Computed values

Within r2SCAN meta-GGA, a (011)-oriented CoFeP2 surface [No. 11] (treated as non-magnetic) is found to have a surface energy of 1.6 J/m².
Within r2SCAN meta-GGA, a (10-10)-oriented Pd4Y3 surface [No. 148] is found to have a surface energy of 1.2 J/m².